DFT results

## cadmium zinc oxide CdZnO2 (Pmc21), (100) face
DFT-r2SCAN results
specific surface energy: 1.08 J/m2

## Ca3(AsO4)2 (P21/c), (001) surface
DFT-r2SCAN results
specific surface energy: 0.67 J/m2

## cadmium zinc selenide CdZn3Se4 (C2), (30-2) face
r²SCAN+rVV10 results
specific surface energy: 0.53 J/m2

## intermetallic AuZn2(10-11) slab (P-62m)
DFT-r2SCAN results
specific surface energy: 0.73 J/m2

## RhHg3 (Cmmm), (010) surface
r²SCAN+rVV10 results
specific surface energy: 0.55 J/m2

## CsCuGeSe3 (P4212), (201) surface
DFT-r2SCAN results
specific surface energy: 0.20 J/m2

## CdGa6As4Se4 (P-42m), (001) surface
r²SCAN+rVV10 results
remark: may be polar
specific surface energy: 0.88 J/m2

## cesium mercury cadmium bromide Cs2HgCdBr6 (Fm-3m), (110) face
DFT-r2SCAN results
specific surface energy: 0.14 J/m2